Computed values

C2HCl5 [Pnma, #62] (at 0.5 gigapascals) was studied in LC-ωPBE, where its computed min. direct gap equals 12.35 eV. Sc2NiCu2 [I4/mmm, #139] was studied in DFT-r2SCAN, where its crystal density equals 6.043 g cm⁻³, its nearest-neighbor distance averaged over all atoms equals 2.662 Å, its lattice parameter a equals 3.227 Å, its lattice constant c equals 14.55 Å and its mean distance d_avg of the 14 nearest atoms from the Ni site equals 2.921 Å. Within vdW-DF-cx, YRh4Si6 [I-42m, #121] (remark: doubtful: it includes the strain energy of another functional's geometry) is found to have a formation energy of -0.72 eV atom⁻¹. Within DFT-r2SCAN, Ti2Se3 [P21/m, #11] (remark: doubtful: the average over energy may be far from the value at the Fermi level itself, and can even change the other way) is found to have an electronic DOS in a window of about ±0.2 eV centered on the Fermi energy of 0.424 states/eV per atom.